Calculated properties

orthorhombic Tl3CoBr6 in Cmc2_1, no. 36 by r2SCAN+U+rVV10 → average Bader volume of Tl 30.1 Å^3, average Bader volume of Co 14.0 Å^3, average Bader volume of Br 37.4 Å^3
La5PdAu2 in Pbam by r2SCAN → La 5d PDOS per atom integrated over occupied states 2.2, barycentre of the filled part of the La 5d band referenced to the Fermi energy -1.60 eV, La 4f PDOS per atom integrated over occupied states 0.1, barycentre of the filled part of the La 4f band referenced to the Fermi energy -1.70 eV, Pd 4d PDOS per atom integrated over occupied states 9.1, barycentre of the filled part of the Pd 4d band referenced to the Fermi energy -4.03 eV
orthorhombic Ba2BiVO6 in Cmc2_1, no. 36 by r2SCAN → electron effective mass along c 0.73 m_0, electron effective mass along a 1.6 m_0, electron effective mass along [010] 5.8 m_0
Rb2Ga2Se3 in C2/m by r2SCAN+rVV10 → Bader partial charge averaged over Rb sites 0.79 e, Bader partial charge averaged over Ga sites 0.75 e, Bader partial charge averaged over Se sites -1.02 e
monoclinic NbVO4 in C2/c, no. 15 by r2SCAN+U → electron band mass 3.30 m_0
orthorhombic Sr3Ag4Si4 in Immm, no. 71 by r2SCAN → Bader partial charge averaged over Sr sites 1.41 e, Bader partial charge averaged over Ag sites -0.55 e, Bader partial charge averaged over Si sites -0.51 e
orthorhombic Hf2ZrIr in Cmcm, no. 63 by r2SCAN → CIELAB lightness L* 78, a* coordinate in CIELAB color space -1, CIELAB b* 5, colour coordinate C* (CIELAB) 5
monoclinic C15H14BrNO in C2, no. 5 by r2SCAN+rVV10 → mean atomic volume 9.9 Å3/atom
trigonal TiIrZn in P-3m1, no. 164 by r2SCAN → elastic tensor component C11 330 GPa, elastic tensor component C12 145 GPa, elastic tensor component C13 110 GPa, elastic tensor component C33 350 GPa, elastic tensor component C44 43.1 GPa, elastic tensor component C14 -39.5 GPa
rhombohedral BaLa2Ag2In2 in R-3m, no. 166 by r2SCAN → optical reflectivity R at 450 nm 51 %, optical reflectivity R at 550 nm 54 %, optical reflectivity R at 633 nm 55 %, optical reflectivity R at 650 nm 56 %
LaInGeSe4 in P21 by r2SCAN+rVV10 → K/μ 1.74, longitudinal elastic wave velocity (vl) 2.86 km/s, sound velocity vT (shear mode) 1.63 km/s, mean sound velocity vm 1.82 km/s, Debye temperature 177 K, κ_min 0.37 W/(m·K)
orthorhombic NiRuIr2 in Pmmm, no. 47 by r2SCAN → magnetization M 0.00 μB per atom